Simulation summary

According to r2SCAN+D3(BJ)-ATM, an ultrathin sheet of PSe<sub>4</sub>Y in P-1 (1L nanosheet) has an energy of formation of -0.9 eV per atom.